Calculated properties

- ScAg3As2O8 (C2/m): MACE-MPA-0 (machine-learned potential) lowest zone-centre optic mode frequency (negative when imaginary) -42.49 cm⁻¹